First-principles data

| Compound | System | Functional | Remark | log₁₀ of uptake rate on TiN(100) over SiO2 (lower limit, 150 °C) | Upper end of the estimated range of log10 of the TiN(100)-to-SiO2 uptake rate ratio at 150 °C |
|---|---|---|---|---|---|
| bare TiN(100) versus amorphous SiO2 with 4.1 OH per nm² | initial uptake of (1-ethyl-1,4-cyclohexadiene)(ethylbenzene)ruthenium after the inhibitor acetic acid (100 Pa; a layer with a one-molecule gap in each cell wherever it stays), precursor at 10 Pa | transition-state theory on optB88-vdW//r2SCAN+rVV10 (no better than guessing on published processes) | r2SCAN+rVV10 missed its lab check on sticking probabilities; first steps on ideal surfaces, not a film's selectivity; one patch of a glass that a learned potential made; the limits are for a further step that takes 1 s or no time; the reference surface relaxed to a lower form; the slab has a lower form; this approach missed its lab check on selectivity; uptake on SiO2 is rough; uptake on TiN(100) is rough | -14.7 | -10.0 |